Within TPSS, a nanosheet of La$_2$GeBr$_2$ (in-plane ε$_{xx}$ = ε$_{yy}$ = +2.4%) is found to have a strain energy per atom of 3.477 meV per atom and an average in-plane stress σ$_{2D}$ (+ tensile, − compressive) of 1.673 N/m.
Al$_4$N$_3$P (Pm, monoclinic) (+1% biaxial strain parallel to (001)) was studied in PET-MAD-S 1.6 (machine-learned potential), where its strain energy per atom equals 2.283 meV per atom and its direction-averaged in-plane stress σ$_{ip}$ (positive for tension) equals 2.919 GPa.
Within r2SCAN, SiSn (Pmma, orthorhombic) (ε_[010] = -3%, uniaxial) is found to have a strain energy per atom of 8.570 meV per atom and a σ$_{uniaxial}$ (tensile > 0) of -3.427 GPa.
Within MACE-MPA-0 (machine-learned potential), WC (Fm$\bar{3}$m, cubic) (-0.5% biaxial strain parallel to (110)) is found to have a strain energy per atom of 0.686 meV per atom and a direction-averaged in-plane stress σ$_{ip}$ (positive for tension) of -2.185 GPa.
MgCdTe$_2$ (P$\bar{4}$m2, tetragonal) (ε_[001] = -2.4%, uniaxial) was studied in PBEsol, where its strain energy per atom equals 1.285 meV per atom and its σ$_{uniaxial}$ (tensile > 0) equals -0.477 GPa.
Within MACE-MPA-0 (machine-learned potential), L21 Ni$_2$MnGa (+3% biaxial strain parallel to (111)) is found to have a strain energy per atom of 22.94 meV per atom and a direction-averaged in-plane stress σ$_{ip}$ (positive for tension) of 9.358 GPa.
Within PBE, a nanosheet of Sb$_3$InSe$_2$Te$_4$ (uniaxial ΔL/L$_0$ = +1.5% along the in-plane direction orthogonal to a shortest lattice vector) is found to have a strain energy per atom of 0.978 meV per atom and a uniaxial stress (tension positive) of 0.678 N/m.
HfZrGe$_2$O$_8$ (P2, monoclinic) (under +1.12% shear between [010] and [001]) was studied in PET-OMAD-S (machine-learned potential), where its strain energy per atom equals 0.229 meV per atom and its shear component of the stress tensor equals 0.538 GPa.